cubic NbN (Fm-3m), uniaxial strain ⊥ (111), zero transverse strain by DFT (r2SCAN) (remark: not checked against measurements; in r2SCAN the structure is unstable, or nearly so, even before it's strained; another distortion may set in much earlier; earlier instabilities weren't tested) -> ideal strength in uniaxial strain (first peak of the true stress) 85.3 GPa, engineering tensile strain at the peak stress 54 %, ratio of the ideal strength to the longitudinal modulus 0.208